DFT results

crystal  symmetry  method  remark  result
BaGaSnH  P3m1, no. 156  r²SCAN with HSE06 band edges  -  p type limit above valence band 0.15 eV; n type limit below conduction band 0.04 eV
BaGa₂Si₂O₈  C2/c, no. 15  r²SCAN with HSE06 band edges  only lower bounds  p type limit above valence band 2.51 eV; n type limit below conduction band 0.41 eV
BaTi2O5  Pnma  r²SCAN with HSE06 band edges  only lower bounds  p type limit above valence band 1.53 eV; n type limit below conduction band -0.27 eV
BaSi(PO₄)₂  C2/m, no. 12  r²SCAN with HSE06 band edges  only lower bounds  p type limit above valence band 0.70 eV; n type limit below conduction band 2.64 eV
Ba₂HfSe₂S₂  I4/mmm, no. 139  r²SCAN+rVV10 with HSE06 band edges  only lower bounds  p type limit above valence band 0.08 eV; n type limit below conduction band -1.47 eV
ZnIn₂SnP₄  I4̄2m, no. 121  r²SCAN with HSE06 band edges  -  p type limit above valence band 0.37 eV; n type limit below conduction band 0.18 eV
Ag₂Cd₃P₁₀  R3m, no. 160  r²SCAN with HSE06 band edges  -  p type limit above valence band 0.50 eV; n type limit below conduction band 0.44 eV
Sc₃InS₆  R3, no. 146  r²SCAN with HSE06 band edges  -  p type limit above valence band 0.72 eV; n type limit below conduction band 0.09 eV
ScGa₇N₈  Cm, no. 8  r²SCAN with HSE06 band edges  -  p type limit above valence band 0.63 eV; n type limit below conduction band -0.93 eV
Sr₂PO₃N  Pnma, no. 62  r²SCAN with HSE06 band edges  -  p type limit above valence band 1.90 eV; n type limit below conduction band 1.96 eV
Sr₂CoTaO₆  Fm3̄m, no. 225  r²SCAN with HSE06 band edges  -  p type limit above valence band 1.61 eV; n type limit below conduction band 0.79 eV
Ca₃Ga₂N₄  C2/c, no. 15  r²SCAN with HSE06 band edges  -  p type limit above valence band 0.37 eV; n type limit below conduction band 0.73 eV
Al₂SbAs  I4̄2d, no. 122  r²SCAN+rVV10 with HSE06 band edges  -  p type limit above valence band -0.42 eV; n type limit below conduction band -0.31 eV
Cu₂HgSiTe₂S₂  C2, no. 5  r²SCAN with HSE06 band edges  -  p type limit above valence band -0.23 eV; n type limit below conduction band 0.63 eV
diamond-cubic Ge  Fd-3m  r²SCAN with HSE06 band edges  -  p type limit above valence band -1.67 eV; n type limit below conduction band -0.43 eV
Al₃O₃N  R3̄m, no. 166  r²SCAN with HSE06 band edges  -  p type limit above valence band 2.88 eV; n type limit below conduction band 1.32 eV
In₇GeIrO₈  F4̄3m, no. 216  r²SCAN with HSE06 band edges  -  p type limit above valence band 0.76 eV; n type limit below conduction band -0.54 eV
Sr₂Si₂Se₅  P2₁/c, no. 14  r²SCAN+rVV10 with HSE06 band edges  -  p type limit above valence band 0.44 eV; n type limit below conduction band 0.88 eV
Al4(P2S6)3  C2  r²SCAN+rVV10 with HSE06 band edges  -  p type limit above valence band 0.47 eV; n type limit below conduction band 1.16 eV
HgZn2Te3  Cc  r²SCAN+rVV10 with HSE06 band edges  -  p type limit above valence band -0.45 eV; n type limit below conduction band 0.33 eV
MgSiAsP  I2₁2₁2₁, no. 24  r²SCAN with HSE06 band edges  -  p type limit above valence band 0.20 eV; n type limit below conduction band -0.11 eV
AlWO₄  C2/m, no. 12  r²SCAN with HSE06 band edges  only lower bounds  p type limit above valence band 0.85 eV; n type limit below conduction band -0.95 eV
ReI3  P21/m  r²SCAN+rVV10 with HSE06 band edges  -  p type limit above valence band -0.02 eV
T2-MgAl2C2  P-3m1  r²SCAN with HSE06 band edges  -  p type limit above valence band -0.01 eV; n type limit below conduction band 0.23 eV